We ran HSE06 ΔSCF on r²SCAN+rVV10 geometries on an O atom (in Cl3HfOZn; bonded to Zn and Hf) of the adsorbed product of the step Zn-O-H* + HfCl4 → Zn-O-HfCl3* + HCl (earlier: ZnMe2 binds at O-H and loses Me as CH4, then H2O replaces the grafted group's Me with OH, releasing CH4) on α-cristobalite SiO2(101) surface with 4.9 single silanol groups per nm² (adsorbed at a surface density of 0.61 × 10¹⁴ per cm²) (remark: its lab check passed, but had no case like this; the product may have lower forms) and found that its BE(O 1s) relative to E_vac of the surface prior to adsorption (single-line experimental calibration) is 536.42 eV and its XPS chemical shift of O 1s from the substrate component is -1.53 eV.